Formula	Space group	Functional	Incompressibility [GPa]
monoclinic HoAu3	No. 12	PBE	107